First-principles data

At the HSE06 level, Se occupying the Si site at the junction of C49 TiSi₂(131) with Si(111) (1.3×10¹⁴ cm⁻²) (remark: a nearly equal site gives another shift; an idealized interface; the same calculation in r2SCAN failed its lab check) shows an energy on the substitutional site in the interior of Si relative to the main interface site of 2.14 eV, a site energy when replacing a host atom in the third silicon atomic layer, with the main interface site taken as zero of 0.68 eV, a ΔE vs. main interface site (Si site, atomic layer 1 of Si) of 0.00 eV, an energy difference between the substitutional Si site in the first atomic layer of C49-TiSi₂ and the main interface site (former minus latter) of 0.09 eV and a site energy of the impurity at a bulk Si lattice site in C49-TiSi₂ with respect to the main interface site of 1.78 eV.

At the HSE06 level, Cl as an interstitial at the interface of Al(001) on Si(001) (1.69×10¹⁴ per cm²) (remark: the contact is strongly strained; a lone dopant may differ; an idealized interface; the same calculation in r2SCAN failed its lab check) shows an energy of the interstitial configuration in the interior of silicon, measured from the primary interface site of 3.23 eV, an energy of the interstitial configuration at the interface, measured from the primary interface site of 0.00 eV, a relative energy of the impurity substituting for Al at the interface, referenced to the main interface site of -0.02 eV and an energy of the interstitial configuration in the interior of aluminum, measured from the primary interface site of 1.91 eV.

At the r2SCAN level, Sn_Si substitutional impurity at the MoSi₂(110)∥Si(001) interface (1.12×10¹⁴ cm⁻²) (remark: an idealized interface; this method failed its lab check) shows an energy on the substitutional site in the interior of Si relative to the main interface site of 0.41 eV, an energy at the substitutional site in the seventh Si atomic layer relative to the main interface site of 0.37 eV, a site energy when replacing a host atom in the third silicon atomic layer, with the main interface site taken as zero of 0.07 eV, a dopant energy on the Si lattice site in the second Si atomic layer from the interface, relative to the primary interface site of 0.09 eV, a ΔE vs. main interface site (Si site, atomic layer 1 of Si) of 0.00 eV and a site energy when replacing silicon in the interior of MoSi₂, with the main interface site taken as zero of 1.83 eV.

According to HSE06, interfacial Sb occupying the N site at the Pd(001)/GaN(0001) contact (1.42×10¹⁴ cm⁻²) (remark: a lone dopant may differ; an idealized interface; the same calculation in r2SCAN failed its lab check on Si and Ge) has a site energy when replacing nitrogen in the interior of GaN, with the main interface site taken as zero of 6.28 eV, an energy difference ΔE when replacing N in the fourth GaN atomic layer, measured from the main interface site of 5.87 eV and a relative energy of the impurity substituting for N at the interface, referenced to the main interface site of 0.00 eV.

According to r2SCAN, Ge on (111) Si with Mg substitution for either Ge or Si at the interface (1.95×10¹⁴ cm⁻²) has a dopant energy on the Ge lattice site in the second Ge atomic layer from the interface, relative to the primary interface site of 0.00 eV and an energy on the substitutional site in the interior of Ge relative to the main interface site of -0.06 eV.

According to r2SCAN, Mo_Ni at the NiSi₀.₅Ge₀.₅(010)/Si₀.₅Ge₀.₅(001) interface (1.62×10¹⁴ cm⁻²) (remark: an idealized interface; this method failed its lab check) has an E_rel (Ni site, NiSi₀.₅Ge₀.₅ atomic layer 2, main interface site = 0) of 0.00 eV, a solute energy measured from the principal interface site (substitutional for Ni, third NiSi₀.₅Ge₀.₅ atomic plane) of 0.19 eV and a site energy when replacing nickel in the interior of NiSi₀.₅Ge₀.₅, with the main interface site taken as zero of 0.31 eV.

At the HSE06 level, Se in place of Si at the interface of GaP on Si(001) (1.69×10¹⁴ per cm²) shows an energy on the substitutional site in the interior of Si relative to the main interface site of 0.17 eV and a dopant energy on the Si lattice site in the second Si atomic layer from the interface, relative to the primary interface site of 0.00 eV.

According to HSE06, Er₃Si₅(112̄1)/Si(001) junction with Pt replacing Er at the interface (1.69×10¹⁴ cm⁻²) (remark: another sort of site lies lower; an idealized interface; the same calculation in r2SCAN failed its lab check) has a solute energy measured from the principal interface site (substitutional for Si, third Er₃Si₅ atomic plane) of -0.80 eV, a relative energy of the impurity substituting for Er at the interface, referenced to the main interface site of 0.00 eV and a site energy when replacing erbium in the interior of Er₃Si₅, with the main interface site taken as zero of 0.48 eV.

At the r2SCAN level, an interfacial Fe impurity occupying the Al, Ga or In site in the In₀.₅Al₀.₅As-on-In₀.₅Ga₀.₅As(001) heterostructure (1.44×10¹⁴ cm⁻²) shows an energy of the Al-site substitutional defect in the first atomic layer on the In₀.₅Al₀.₅As side, relative to the primary interface site of 0.04 eV, a site energy when replacing indium in the interior of In₀.₅Al₀.₅As, with the main interface site taken as zero of 0.12 eV and a site energy when replacing aluminum in the interior of In₀.₅Al₀.₅As, with the main interface site taken as zero of 0.07 eV.

At the r2SCAN level, an interfacial Be_Ge or Be_Si defect in the Si₀.₇₅Ge₀.₂₅/Si(001) heterostructure (1.69×10¹⁴ cm⁻²) (remark: the alloy is an ordered stand-in) shows an energy on the substitutional site in the interior of Si relative to the main interface site of 0.29 eV, an energy at the substitutional site in the sixth Si atomic layer relative to the main interface site of 0.28 eV, a site energy when replacing a host atom in the third silicon atomic layer, with the main interface site taken as zero of 0.25 eV, a ΔE vs. main interface site (Si site, atomic layer 1 of Si) of 0.20 eV, an energy of the Si-site substitutional defect in the first atomic layer on the Si₀.₇₅Ge₀.₂₅ side, relative to the primary interface site of 0.07 eV and an E_rel (Ge site, Si₀.₇₅Ge₀.₂₅ atomic layer 2, main interface site = 0) of 0.08 eV.

According to HSE06, F interstitial at the NiSi(101)/Si(111) interface (1.95×10¹⁴ cm⁻²) (remark: another sort of site lies lower; a lone dopant may differ; an idealized interface; the same calculation in r2SCAN failed its lab check) has an energy of the interstitial configuration in the interior of silicon, measured from the primary interface site of 1.86 eV, an energy of the interstitial configuration at the interface, measured from the primary interface site of 0.00 eV, an energy of the Si-site substitutional defect in the first atomic layer on the NiSi side, relative to the primary interface site of -0.28 eV and an energy change on moving from the main interface site to an interstitial site in the interior of NiSi of 3.53 eV.

At the r2SCAN level, Ge substituting for Si at the Si(001)/SiO₂ interface (graded model) (1.69×10¹⁴ cm⁻²) (remark: energies inside the oxide are probably several eV too high; an idealized interface; this method failed its lab check) shows a site energy when replacing oxygen in the interior of SiO₂, with the main interface site taken as zero of 3.11 eV.

According to HSE06, Ti₅Si₃(0001) contact on Si₀.₅Ge₀.₅(111) with Ga at the Ge or Si site of the interface (1.88×10¹⁴ cm⁻²) (remark: another sort of site lies lower; the contact is strongly strained; an idealized interface; the same calculation in r2SCAN failed its lab check) has a site energy when replacing silicon in the interior of Si₀.₅Ge₀.₅, with the main interface site taken as zero of 0.97 eV, a solute energy measured from the principal interface site (substitutional for Ge, third Si₀.₅Ge₀.₅ atomic plane) of 0.36 eV, an E_rel (Si site, Si₀.₅Ge₀.₅ atomic layer 2, main interface site = 0) of 0.00 eV and a site energy when replacing silicon in the interior of Ti₅Si₃, with the main interface site taken as zero of 1.04 eV.

According to HSE06, Ge on (110) Si with In substitution for either Ge or Si at the interface (1.59×10¹⁴ cm⁻²) has an energy on the substitutional site in the interior of Si relative to the main interface site of 0.44 eV, a ΔE vs. main interface site (Ge site, atomic layer 1 of Ge) of 0.08 eV, a dopant energy on the Ge lattice site in the second Ge atomic layer from the interface, relative to the primary interface site of 0.00 eV and an energy on the substitutional site in the interior of Ge relative to the main interface site of -0.04 eV.

At the HSE06 level, NiSi₂(110)/Si(110) interface with W substituted for Ni (1.59×10¹⁴ cm⁻²) (remark: another sort of site lies lower; a nearly equal site gives another shift; an idealized interface; the same calculation in r2SCAN failed its lab check) shows an energy of the Ni-site substitutional defect in the first atomic layer on the NiSi₂ side, relative to the primary interface site of 0.24 eV, an energy of the interstitial configuration at the interface, measured from the primary interface site of -0.32 eV, an E_rel (Ni site, NiSi₂ atomic layer 2, main interface site = 0) of 0.00 eV and a site energy when replacing nickel in the interior of NiSi₂, with the main interface site taken as zero of -0.32 eV.

According to HSE06, Se_Ge substitutional impurity at the NiGe(212)∥Ge(001) interface (1.55×10¹⁴ cm⁻²) (remark: the contact is strongly strained; an idealized interface; the same calculation in r2SCAN failed its lab check) has an energy on the substitutional site in the interior of Ge relative to the main interface site of 1.77 eV, a site energy when replacing a host atom in the third germanium atomic layer, with the main interface site taken as zero of 0.60 eV, a ΔE vs. main interface site (Ge site, atomic layer 1 of Ge) of 0.00 eV and a site energy when replacing germanium in the interior of NiGe, with the main interface site taken as zero of 0.69 eV.

At the r2SCAN level, Be_Ga at the Pt(001)/GaAs(001) interface (1.56×10¹⁴ cm⁻²) (remark: a nearly equal site gives another shift; a lone dopant may differ; an idealized interface; this method failed its lab check on Si and Ge) shows a site energy when replacing gallium in the interior of GaAs, with the main interface site taken as zero of 0.45 eV, a dopant energy when replacing gallium in the seventh atomic layer on the GaAs side, referenced to the principal interface site of 0.32 eV, a solute energy measured from the principal interface site (substitutional for Ga, third GaAs atomic plane) of 0.04 eV and an energy of the Ga-site substitutional defect in the first atomic layer on the GaAs side, relative to the primary interface site of 0.00 eV.

At the HSE06 level, B_Si substitutional impurity at the PtSi(110)∥Si(111) interface (1.3×10¹⁴ cm⁻²) (remark: an idealized interface; the same calculation in r2SCAN failed its lab check) shows an energy on the substitutional site in the interior of Si relative to the main interface site of 0.99 eV, a site energy when replacing a host atom in the third silicon atomic layer, with the main interface site taken as zero of 0.58 eV, a ΔE vs. main interface site (Si site, atomic layer 1 of Si) of 0.00 eV and a site energy when replacing silicon in the interior of PtSi, with the main interface site taken as zero of 1.19 eV.

According to HSE06, tin replacing silicon at the interface between CoSi₂(110) and Si(110) (1.59×10¹⁴ cm⁻²) (remark: the contact is strongly strained; an idealized interface; the same calculation in r2SCAN failed its lab check) has an energy on the substitutional site in the interior of Si relative to the main interface site of 0.20 eV, a site energy when replacing a host atom in the third silicon atomic layer, with the main interface site taken as zero of 0.15 eV, a dopant energy on the Si lattice site in the second Si atomic layer from the interface, relative to the primary interface site of 0.12 eV, a ΔE vs. main interface site (Si site, atomic layer 1 of Si) of 0.00 eV and a site energy when replacing silicon in the interior of CoSi₂, with the main interface site taken as zero of 1.06 eV.

At the r2SCAN level, H interstitial at the MoSi₂(001)/Si(110) interface (1.59×10¹⁴ cm⁻²) (remark: the contact is strongly strained; an idealized interface; this method failed its lab check) shows an energy of the interstitial configuration in the interior of silicon, measured from the primary interface site of 1.58 eV, an energy of the interstitial configuration at the interface, measured from the primary interface site of 0.00 eV and an energy change on moving from the main interface site to an interstitial site in the interior of MoSi₂ of 0.95 eV.

According to r2SCAN, Zn in place of Ge or Si at the interface of Si0.75Ge0.25 on Si(001) (1.69×10¹⁴ per cm²) (remark: the alloy is an ordered stand-in) has an E_rel (Si site, Si₀.₇₅Ge₀.₂₅ atomic layer 2, main interface site = 0) of 0.00 eV and a site energy when replacing silicon in the interior of Si₀.₇₅Ge₀.₂₅, with the main interface site taken as zero of -0.04 eV.

According to r2SCAN, interfacial As-site Se in the In₀.₅Al₀.₅As/In₀.₅Ga₀.₅As(001) heterostructure (1.44×10¹⁴ cm⁻²) has a site energy when replacing arsenic in the interior of In₀.₅Ga₀.₅As, with the main interface site taken as zero of -0.07 eV, a dopant energy when replacing arsenic in the seventh atomic layer on the In₀.₅Ga₀.₅As side, referenced to the principal interface site of -0.05 eV, a solute energy measured from the principal interface site (substitutional for As, third In₀.₅Ga₀.₅As atomic plane) of 0.00 eV, an energy of the As-site substitutional defect in the first atomic layer on the In₀.₅Ga₀.₅As side, relative to the primary interface site of 0.02 eV, an E_rel (As site, In₀.₅Al₀.₅As atomic layer 2, main interface site = 0) of 0.08 eV and a site energy when replacing arsenic in the interior of In₀.₅Al₀.₅As, with the main interface site taken as zero of 0.14 eV.

According to r2SCAN, NiSi(001)/Si(001) interface with Ti substituted for Ni (1.12×10¹⁴ cm⁻²) (remark: the contact is strongly strained; an idealized interface; this method failed its lab check) has an energy of the interstitial configuration in the interior of silicon, measured from the primary interface site of 3.02 eV, a solute energy measured from the principal interface site (substitutional for Ni, third NiSi atomic plane) of 0.00 eV, an energy difference ΔE when replacing Ni in the fourth NiSi atomic layer, measured from the main interface site of 0.51 eV and a site energy when replacing nickel in the interior of NiSi, with the main interface site taken as zero of 1.86 eV.

At the r2SCAN level, Ga_Si substitutional impurity at the TiSi(001)∥Si(111) interface (1.95×10¹⁴ cm⁻²) (remark: the contact is strongly strained; an idealized interface; this method failed its lab check) shows an energy on the substitutional site in the interior of Si relative to the main interface site of 0.86 eV, an energy at the substitutional site in the sixth Si atomic layer relative to the main interface site of 0.77 eV, a site energy when replacing a host atom in the third silicon atomic layer, with the main interface site taken as zero of 0.44 eV, a dopant energy on the Si lattice site in the second Si atomic layer from the interface, relative to the primary interface site of 0.00 eV, a ΔE vs. main interface site (Si site, atomic layer 1 of Si) of 0.20 eV and an E_rel (Si site, TiSi atomic layer 2, main interface site = 0) of 0.26 eV.

At the r2SCAN level, As_Si substitutional impurity at the IrSi(001)∥Si(111) interface (1.3×10¹⁴ cm⁻²) (remark: the contact is strongly strained; an idealized interface; this method failed its lab check) shows an energy on the substitutional site in the interior of Si relative to the main interface site of 0.66 eV, an energy at the substitutional site in the sixth Si atomic layer relative to the main interface site of 0.56 eV, a site energy when replacing a host atom in the third silicon atomic layer, with the main interface site taken as zero of 0.39 eV, a dopant energy on the Si lattice site in the second Si atomic layer from the interface, relative to the primary interface site of 0.18 eV, a ΔE vs. main interface site (Si site, atomic layer 1 of Si) of 0.00 eV and a site energy when replacing silicon in the interior of IrSi, with the main interface site taken as zero of 0.95 eV.

According to r2SCAN, an interfacial Zn impurity occupying the Al, Ga or In site in the In₀.₅Al₀.₅P-on-In₀.₅Ga₀.₅P(001) heterostructure (1.55×10¹⁴ cm⁻²) has an E_rel (Ga site, In₀.₅Ga₀.₅P atomic layer 2, main interface site = 0) of 0.03 eV, a site energy when replacing indium in the interior of In₀.₅Al₀.₅P, with the main interface site taken as zero of 0.24 eV and a site energy when replacing aluminum in the interior of In₀.₅Al₀.₅P, with the main interface site taken as zero of 0.16 eV.

At the r2SCAN level, interstitial hydrogen impurity at the interface between Al(001) and Si(001) (1.69×10¹⁴ cm⁻²) (remark: the contact is strongly strained; an idealized interface; this method failed its lab check) shows an energy of the interstitial configuration in the interior of silicon, measured from the primary interface site of 1.33 eV, an energy of the interstitial configuration at the interface, measured from the primary interface site of 0.00 eV and an energy of the interstitial configuration in the interior of aluminum, measured from the primary interface site of 0.50 eV.

According to HSE06, Bi_Si substitutional impurity at the TiSi(101)∥Si(001) interface (1.69×10¹⁴ cm⁻²) (remark: a nearly equal site gives another shift; an idealized interface; the same calculation in r2SCAN failed its lab check) has an energy on the substitutional site in the interior of Si relative to the main interface site of 0.82 eV, a site energy when replacing a host atom in the third silicon atomic layer, with the main interface site taken as zero of 0.38 eV, a dopant energy on the Si lattice site in the second Si atomic layer from the interface, relative to the primary interface site of 0.00 eV, an energy of the Si-site substitutional defect in the first atomic layer on the TiSi side, relative to the primary interface site of -0.03 eV and a site energy when replacing silicon in the interior of TiSi, with the main interface site taken as zero of 2.14 eV.

At the r2SCAN level, Al₀.₅Ga₀.₅As on GaAs(001) with Cu incorporated interstitially at the interface (1.56×10¹⁴ cm⁻²) shows an energy change on moving from the main interface site to an interstitial site in the interior of GaAs of 0.23 eV, an energy of the interstitial configuration at the interface, measured from the primary interface site of 0.00 eV and an energy change on moving from the main interface site to an interstitial site in the interior of Al₀.₅Ga₀.₅As of -0.01 eV.

According to r2SCAN, In in place of Si at the interface of NiSi2(001) on Si(001) (1.69×10¹⁴ per cm²) (remark: an idealized interface; this method failed its lab check) has an energy on the substitutional site in the interior of Si relative to the main interface site of 0.73 eV, an energy at the substitutional site in the seventh Si atomic layer relative to the main interface site of 0.67 eV, a site energy when replacing a host atom in the third silicon atomic layer, with the main interface site taken as zero of 0.36 eV, a dopant energy on the Si lattice site in the second Si atomic layer from the interface, relative to the primary interface site of 0.23 eV, a ΔE vs. main interface site (Si site, atomic layer 1 of Si) of 0.36 eV and an E_rel (Si site, NiSi₂ atomic layer 2, main interface site = 0) of 0.00 eV.

According to r2SCAN, Al in place of Si at the interface of IrSi(001) on Si(111) (1.3×10¹⁴ per cm²) (remark: another sort of site lies lower; the contact is strongly strained; an idealized interface; this method failed its lab check) has an energy difference ΔE when replacing Si in the fourth IrSi atomic layer, measured from the main interface site of 0.00 eV, a site energy when replacing iridium in the interior of IrSi, with the main interface site taken as zero of -0.40 eV and a site energy when replacing silicon in the interior of IrSi, with the main interface site taken as zero of 0.40 eV.

According to r2SCAN, SiO₂ on Si₀.₇₅Ge₀.₂₅(001) with Cu incorporated interstitially at the interface (1.66×10¹⁴ cm⁻²) (remark: a nearly equal site gives another shift; energies inside the oxide are probably several eV too high; an idealized interface; this method failed its lab check) has an energy change on moving from the main interface site to an interstitial site in the interior of Si₀.₇₅Ge₀.₂₅ of -0.10 eV, an energy of the interstitial configuration at the interface, measured from the primary interface site of 0.00 eV, an E_rel (Si site, Si₀.₇₅Ge₀.₂₅ atomic layer 2, main interface site = 0) of 0.05 eV, a site energy when replacing oxygen in the interior of SiO₂, with the main interface site taken as zero of 1.72 eV and an energy change on moving from the main interface site to an interstitial site in the interior of SiO₂ of 1.72 eV.